Simulation summary

1. Ta/W(110) (single adatom, 3% biaxial tensile strain): r2SCAN+rVV10 shortest interatomic distance to W at the equilibrium adsorption site (lowest in energy) 2.52 angstrom, height h at the preferred adsorption site, above the top atom of the clean surface 1.86 angstrom, Bader partial charge at the energetically preferred site 0.27 e, absolute value of the Hirshfeld-projected spin moment on the adatom, most stable site 0.00 Bohr magnetons